DFT results

Compound & Space group & Method & Remark & Bulk modulus [GPa] \\
\hline
triclinic MoNa₄N₂S₂ & No. 2 & PET-MAD-S 1.6 (machine-learned potential) & - & 31 \\
monoclinic Ta₂AlLaO₈ & No. 8 & MACE-MPA-0+D3(BJ) (machine-learned potential) & - & 102 \\
Li2RaGeSe4 & I-42m & PET-MAD-S 1.6 (machine-learned potential) & - & 40 \\
trigonal PbMnTeO₆ & No. 149 & MACE-MPA-0 (machine-learned potential) & not the ground state & 89 \\
tetragonal VNb₄Ge₃ & No. 140 & PET-MAD-S 1.6 (machine-learned potential) & - & 172 \\
TiNi4Al5 & P4/mmm & MEAM (force field) & doubtful: it relaxed to a cell whose proportions differ from the given one's by over 8% & 154 \\
Nb4Pd8TlInGa2 & Fmmm & GGA-PBEsol & - & 176 \\
rhombohedral AlCu₄Ag₂ & No. 160 & EAM (force field) & - & 117 \\
rhombohedral Ag₇Pd₂Ba₃ & No. 166 & GGA-PBEsol & - & 65 \\
monoclinic Sc₄AsTe₃Se & No. 8 & GGA-PBEsol & - & 57 \\
rhombohedral ordered Cd₀.₈Hg₀.₂Se & No. 160 & MACE-MPA-0+D3(BJ) (machine-learned potential) & - & 44 \\
tetragonal Zn₂RhTi₃ & No. 99 & GGA-PBEsol & - & 143 \\
monoclinic ordered CoPTe₀.₇₅Se₀.₂₅ & No. 7 & HSE06 hybrid DFT & - & 123 \\
orthorhombic PtCo₅Mn₆ & No. 71 & SevenNet-0 (machine-learned potential) & - & 179 \\
monoclinic Sc₆GeTe₃S₂ & No. 5 & PET-OMat-S (machine-learned potential) & - & 68 \\
Ag10CuAu3 & Pm & PET-OMat-S (machine-learned potential) & - & 98 \\
tetragonal Cu₂AgNi & No. 139 & EAM (force field) & - & 113 \\
Be2Zn3SSe4 & Cm & GGA-PBEsol & - & 72 \\
orthorhombic SnPbZn₂K₄ & No. 38 & GGA-PBEsol & - & 15 \\
orthorhombic NaLi₂Ba₃SbBi₂ & No. 38 & GGA-PBEsol & - & 28 \\
orthorhombic AgRaNaAs₂ & No. 22 & PET-MAD-S 1.6 (machine-learned potential) & - & 43 \\
tetragonal Mo₅Nb₄Ti & No. 123 & PET-OMAD-S (machine-learned potential) & - & 191 \\
tetragonal KMnCl₃ (potassium manganese trichloride) & No. 127 & GGA-PBEsol & not the ground state & 37 \\
In3GaSe4 & Pm & SevenNet-0+D3(BJ) (machine-learned potential) & - & 32 \\